DFT results

| compound | case | theory | remark | result |
|---|---|---|---|---|
| fluorinated wurtzite ZnO(10-10) with 11.9 F per nm² | Si atom (bonded to 2 N and 2 C) of intact adsorbed SiMe2(NMe2)2, coverage 0.75 per nm² | r²SCAN ΔSCF on r²SCAN+rVV10 geometries | its lab check passed, but had no case like this; the surface is metastable, as it has a lower form; a bond of the surface opens | binding energy Eb of the silicon 2p3/2 level with respect to the vacuum level of the surface without adsorbates (calibrated to one measured line) 107.70 eV |
| Si(110) slab with every first-layer Si singly terminated by H | surface Si atom (bonded to 2 H and 2 Si; 0.2 Å above the adsorbate-free surface's top heavy atom) beside reacted ClF3 (split into Cl (on Si) and 3 × F (on Si)), coverage 0.80 per nm² | r²SCAN ΔSCF on r²SCAN+rVV10 geometries | other products may be lower | binding energy Eb of the silicon 2p3/2 level with respect to the vacuum level of the surface without adsorbates (calibrated to one measured line) 104.13 eV; Si 2p3/2 binding energy shift relative to the substrate peak 0.24 eV; initial-state Si 2p3/2 chemical shift referenced to the substrate signal -0.30 eV; screening component of the substrate-referenced silicon 2p3/2 binding-energy shift 0.54 eV |
| pristine β-Si3N4(10-10) | surface Si atom (bonded to 3 N, and to O of the adsorbate; 0.3 Å above the adsorbate-free surface's top heavy atom; one of 2 alike) beside reacted acetylacetone (enol) (split into C5H7O2 (on Si) and H (on N)), coverage 0.76 per nm² | r²SCAN ΔSCF on r²SCAN+rVV10 geometries | its lab check passed, but had no case like this; other products may be lower | binding energy Eb of the silicon 2p3/2 level with respect to the vacuum level of the surface without adsorbates (calibrated to one measured line) 108.13 eV; Si 2p3/2 binding energy shift relative to the substrate peak 0.74 eV; initial-state Si 2p3/2 chemical shift referenced to the substrate signal 0.58 eV; screening component of the substrate-referenced silicon 2p3/2 binding-energy shift 0.16 eV |
| a-HfO2 functionalized with OH at 6.7 groups/nm² | Si atom (bonded to O and 3 C) of intact adsorbed SiMe3(OH), coverage 0.84 per nm² | r²SCAN ΔSCF on r²SCAN+rVV10 geometries | its lab check passed, but had no case like this; one small patch, and a learned potential made the glass | binding energy Eb of the silicon 2p3/2 level with respect to the vacuum level of the surface without adsorbates (calibrated to one measured line) 105.77 eV |
| Si0.5Ge0.5(100)(2×1) surface with one hydrogen atom bonded to each end of every dimer | surface Si atom (bonded to 3 Ge, and to N of the adsorbate; level with the adsorbate-free surface's top heavy atom) beside reacted NH (turned into NH2 (with H from the slab, on Si)), coverage 0.82 per nm² | PBEsol ΔSCF on r²SCAN+rVV10 geometries | one random arrangement of the alloy; other products may be lower | binding energy Eb of the silicon 2p3/2 level with respect to the vacuum level of the surface without adsorbates (calibrated to one measured line) 104.63 eV; Si 2p3/2 binding energy shift relative to the substrate peak 0.55 eV |
| dehydrated a-SiO2 (strained, exposed Si sites, 1.4 free OH nm⁻²) | surface Si atom (bonded to 4 O, and to Cl of the adsorbate; 1.1 Å below the adsorbate-free surface's top heavy atom) beside intact adsorbed HfCp2Cl2, coverage 0.69 per nm² | HSE06 ΔSCF on r²SCAN+rVV10 geometries | its lab check passed, but had no case like this; one small patch, and a learned potential made the glass; the surface is metastable, as it has a lower form | binding energy Eb of the silicon 2p3/2 level with respect to the vacuum level of the surface without adsorbates (calibrated to one measured line) 109.18 eV; Si 2p3/2 binding energy shift relative to the substrate peak 0.33 eV |
| bare (010) surface of NiSi (space group Pnma, b < a and b < c) | surface Si atom (bonded to 4 Ni and Si, and to Ti and I of the adsorbate; level with the adsorbate-free surface's top heavy atom) beside intact adsorbed TiI4, coverage 0.89 per nm² | PBEsol ΔSCF on r²SCAN+rVV10 geometries | its lab check passed, but had no case like this; the thin slab distorts; the surface is metastable, as it has a lower form; partly dissociated, with a bond stretched by over 18%; at best metastable, as a reacted form is lower | Si 2p3/2 core-level binding energy relative to EF (calibrated against one experimental peak) 99.68 eV; Si 2p3/2 binding energy shift relative to the substrate peak -0.09 eV |